ZnS (P6₃mc)
functional: GLLB-SC
computed energy band gap: 3.8 eV
measured: ZnS (phase not stated): band gap = 3.68 eV (300 K, direct)

NiPtCoFe (Pmmm), +1.6% biaxial strain in the (001) plane
functional: GGA-PBEsol
density of electronic states g(E) within roughly 0.2 eV on either side of the Fermi level: 0.790 states/eV per atom
⟨vF⟩: 3.209 10⁵ m/s
spin polarization near EF: -54.86 %
largest local magnetic moment (spin contribution): 2.899 Bohr magnetons